Computed values

gas-phase reaction Mo(OMe)4 → Mo(OMe)3 + OMe
functional: ωB97M-V//PBE0-D3(BJ)
remark: not checked against measurements; a ground state's spin is unsure
BDE at 298 K: 306.9 kJ/mol
Gibbs free energy change of the reaction at 298 K and 1 bar: 251 kJ/mol
Gibbs free energy change of the reaction at 500 K and 1 bar: 211 kJ/mol
Gibbs free energy change of the reaction at 700 K and 1 bar: 171 kJ/mol

In-for-Mo substitution in a freestanding 2H-phase MoS2 monolayer
functional: HSE06
remark: such sites, shapes and spins missed their lab check
M_tot (spin only, q = -2): 1 μ_B
In–S bond length to the nearest neighbor (q = -2): 2.52 Å
atomic charge of In by Bader partitioning, total charge -2: 1.41 e

the reaction NiCp(NO)(g) + 6 SiH2Cl2(g) → NiSi2(s) + CpH(g) + 4 SiHCl3(g) + 7/2 H2(g) + NO(g)
functional: ωB97M(2) with measured sublimation enthalpies and rev-vdW-DF2's formation energy of the solid
remark: the same calculation in ωB97M-V missed its lab check
ΔH_rxn(298 K): -0.31 eV

surface-bound C atom on Si-terminated CoSi2(111)
functional: rev-vdW-DF2
remark: the surface itself rearranges
d_min(C–Co), adsorbate C to surface Co: 1.80 Å
d_min(C–Si), adsorbate C to surface Si: 1.82 Å

overlayer of O atoms on hexagonal MoSi2(10-11) (Si termination), 1.07 nm² cell
functional: optB88-vdW//rev-vdW-DF2
remark: not checked against measurements; the surface itself rearranges
average formation energy per adsorbate at a coverage of 11.2 nm⁻², relative to gas-phase O2: -3.77 eV
average formation energy per adsorbate at a coverage of 13.1 nm⁻², relative to gas-phase O2: -3.77 eV
average formation energy per adsorbate at a coverage of 15.0 nm⁻², relative to gas-phase O2: -3.74 eV
average formation energy per adsorbate at a coverage of 21.6 nm⁻², relative to gas-phase O2: -3.67 eV

CuAl2 (I4/mcm), F trapped at a vacancy of Al, F next to 2 Al
functional: r2SCAN
Bader charge on F: -1.00 e
F Bader volume: 12.5 Å3

glassy InGaZnO4, O atom (bonded to 1 In and 2 Ga; to 1 In, 2 Ga and 1 Zn without the defect; 2.53 Å from the defect) at an O vacancy holding one H (charge +1; as H on metal; the missing O was bonded to 1 In, 1 Ga and 1 Zn; nearest metals Zn at 1.9 Å, Ga at 2.0 Å, In at 2.2 Å, Ga at 2.6 Å and Ga at 2.9 Å)
functional: r2SCAN
remark: such values missed their lab check; a learned potential made the glass
electric quadrupole coupling constant C_Q of the O-17 nucleus: 4.96 MHz
asymmetry parameter of the nuclear quadrupole interaction: 0.74

O_i in a-In-Zn-O (In:Zn = 2:1), at a site where it rests at charge 0 as a peroxide ion, with O bonded to In at 2.22 Å, In at 2.25 Å, and O bonded to In at 2.22 Å, In at 2.31 Å, Zn at 2.40 Å, Fermi level at the conduction band minimum, against ½O2
functional: HSE06 (relaxed in HSE06)
remark: a learned potential made the glass; not checked against measurements, and a related check on crystals missed; one site in one model
energy of formation for charge state 0: 0.73 eV
energy of formation for charge state -1: 0.47 eV
energy of formation for charge state -2: -0.50 eV

amorphous Al2O3 with 7.2 OH per nm², carrying the product of O-H* + WCl5 → O-WCl4* + HCl, reaction WCl4* + H2 → WHCl3* + HCl, 1.11 nm² cell
functional: rev-vdW-DF2//r2SCAN+rVV10
remark: not checked against measurements; one patch of a glass that a learned potential made; the precursor's own reaction is doubtful; the slab has a lower form
barrier height measured from the adsorbed state: 0.94 eV
apparent barrier (transition state vs. separated reactants): 1.00 eV
reaction energy to the adsorbed products, relative to the separated reactants: 0.57 eV
reaction energy from the separated reactants to the separated products: 1.01 eV
byproduct desorption energy, E_des: 0.44 eV

ligand redistribution MoF6(g) + BCl3(g) → MoClF5(g) + BCl2F(g)
functional: transition-state theory with Eckart tunneling on ωB97M-V//ωB97X-D3(BJ)
remark: not checked against measurements
log10 of the high-pressure-limit rate constant (cm³ molecule⁻¹ s⁻¹) at 100 °C: -23.4
log10 of the high-pressure-limit rate constant (cm³ molecule⁻¹ s⁻¹) at 200 °C: -21.5
log10 of the high-pressure-limit rate constant (cm³ molecule⁻¹ s⁻¹) at 300 °C: -20.2
log10 of the high-pressure-limit rate constant (cm³ molecule⁻¹ s⁻¹) at 400 °C: -19.2

wurtzite GaN (P63mc), K on Ga's site
functional: HSE06
zero-phonon transition energy for electron capture by the q = -1 defect: 1.69 eV
E_rel (e⁻ capture at q = -1): 0.64 eV
mean phonon energy ħω for electron capture at q = -1: 57 meV
lower bound on the HR factor for electron capture at charge -1: 11.2
classical ΔEb for nonradiative electron capture at charge -1: 0.43 eV
Eem (radiative e⁻ capture, initial charge -1): 1.05 eV

RuAl (Pm-3m), He trapped at a vacancy of Ru, He next to 8 Al and 6 Ru
functional: RPBE on rescaled r2SCAN geometries
remark: not checked against measurements
Eb of interstitial He to the vacancy (no ZPE, Eb > 0 for attraction): 3.12 eV
zero-point-corrected vacancy binding energy E_bind of interstitial He (ZPE from r2SCAN, positive when binding is favorable): 3.14 eV

gas-phase reaction SiCl(CH3)3 + Si(CH3)(OSiH3)3 → Si(CH3)4 + SiCl(OSiH3)3, second reactant: a molecular model of a methyl; surface modeled: a low-k organosilicate
functional: CCSD(T)//ωB97X-D3(BJ)
remark: not checked against measurements
ΔrH(298 K): 18.9 kJ/mol

CH3C(C)CCH2* → CH3CC* + CH2C* step on ruthenium/silicon-terminated CsCl-type RuSi(110)
functional: harmonic transition-state theory on optB88-vdW//rev-vdW-DF2
remark: the same calculation in rev-vdW-DF2 missed its lab check on barriers
log10 of the forward rate coefficient in s⁻¹ at 200 °C: 2.1
log10 of the forward rate coefficient in s⁻¹ at 300 °C: 4.2
log10 of the forward rate coefficient in s⁻¹ at 400 °C: 5.7
log10(k_rev/s⁻¹) at 300 °C, per site at unit coverages: 7.1

F on O's site in amorphous In-Ga-Zn oxide (In:Ga:Zn = 1:3:6), at an O site originally bonded to Zn at 1.97 Å, Zn at 1.97 Å, Zn at 1.98 Å, Zn at 2.07 Å, Fermi level at the conduction band minimum, against ½F2 and ½O2
functional: DD-PBE0
remark: a learned potential made the glass; not checked against measurements; one site in one model
energy of formation for charge state +1: -0.16 eV

P42/nmc tetragonal Hf0.5Zr0.5O2:N (3.12% of anion sites) with charge-compensating V_O (1.56% of O sites), clamped to the polar phase's (001) plane at 0% biaxial strain, in its own lowest orientation, one quasi-random Hf16Zr16O61N2 cell
functional: r2SCAN+rVV10
remark: not checked against measurements; the tetragonal cell is distorted, and is tetragonal only on average
minimum pseudocubic lattice parameter: 5.042 Å
intermediate axis length of the pseudocubic unit cell: 5.082 Å
largest pseudocubic lattice parameter: 5.247 Å

system of two uncharged Be atoms in free space, lowest electronic state found, head-on collision, by centre-of-mass energy
functional: scalar-relativistic r2SCAN
remark: not checked against measurements
r_min(E = 1000 eV): 0.1265 Å
r_min(E = 3000 eV): 0.0567 Å

Bi-for-S substitution in a freestanding 2H-phase WS2 monolayer
functional: r2SCAN+rVV10
remark: such values missed their lab check
(+/0) thermodynamic transition level above the valence band edge: -0.09 eV
(+/0) thermodynamic transition level below the conduction band edge: 2.07 eV
ε(+1/0) − E_vac: -6.04 eV
(0/-) thermodynamic transition level above the valence band edge: 0.91 eV
(0/-) thermodynamic transition level below the conduction band edge: 1.06 eV
ε(0/-1) − E_vac: -5.04 eV

methylated amorphous SiO2 as a model for SiOCH, with 2.8 Si–CH3 nm⁻² and 1.4 OH nm⁻², reaction O-H* + MoCl5 → O-MoCl4* + HCl at a full inhibitor layer of acetic acid (bound by AcOH + OH* → C2H3O2* + H2O; 0.7 per nm²), 1.45 nm² cell
functional: HSE06-D3(BJ)//r2SCAN+rVV10
remark: not checked against measurements; one patch of a glass that a learned potential made; the slab may have a lower form
apparent barrier (transition state vs. separated reactants): 1.62 eV
barrier height measured from the adsorbed state: 2.28 eV
ΔETS = ETS(with inhibitor) − ETS(without inhibitor), best site on each surface: 1.84 eV
reaction energy to the adsorbed products, relative to the separated reactants: -0.41 eV
reaction energy from the separated reactants to the separated products: -0.07 eV

cubic NiP2 (No. 205)
functional: RPBE//rev-vdW-DF2
remark: not checked against measurements
harmonic formation enthalpy at 298 K relative to solid Ni and black P: -0.369 eV atom⁻¹

the aqueous cleavage of the Si-O bond of Si(CH3)3-OSi(OH)3 (a cluster model of a silylated oxide or low-k film) by F⁻ with NH4⁺, 3 further explicit waters, etchant at 1 mol/L, its parts already together, associative path
functional: ωB97M-V/SMD//B3LYP-D4
remark: this method missed its lab check; the change with temperature is unreliable
activation free energy at 80 °C (largest rise from the reactants or any earlier minimum): 97.7 kJ/mol
log₁₀(k_TST/s⁻¹) per bond (80 °C, [preassociated etchant] = 1 M): -1.6

Pbca HfO2 doped with W on 12.5% of cation sites, charge-compensated by vacancies on 6.25% of cation sites, stress-free, one quasi-random Hf26W4O64 cell
functional: r2SCAN+rVV10
mean Bader net atomic charge on tungsten: 3.10 e
mean Bader net atomic charge on hafnium: 2.73 e
mean Bader net atomic charge on oxygen: -1.30 e

reaction RuOF4(g) + 1/3 (CH3)3CNH2(g) → Ru(s) + 2/3 CF2O(g) + 1/3 HCN(g) + 1/3 CO(g) + 1/3 H2(g) + 8/3 HF(g)
functional: rev-vdW-DF2
remark: this method missed its lab check, putting depositions too far uphill
electronic energy change of the reaction, ΔE: -1.76 eV
Gibbs free energy of reaction at 200 °C and 1 bar partial pressure of each gas: -3.96 eV
Gibbs free energy of reaction at 300 °C and 1 bar partial pressure of each gas: -4.38 eV
Gibbs free energy of reaction at 400 °C and 1 bar partial pressure of each gas: -4.79 eV

vacuum-separated Hf0.5Zr0.5O2 (110) slab containing 4 cation planes and constructed from the tetragonal structure (space group P42/nmc), indexed on a 3.6 × 3.6 × 5.2 Å cell, Hf and Zr in alternate planes, in-plane lattice relaxed, with areas as cut, bare, held to its symmetry
functional: r2SCAN+rVV10
remark: not checked against measurements
relative energy of the parent bulk polymorph, referenced to bulk monoclinic P21/c: 94.9 meV per cation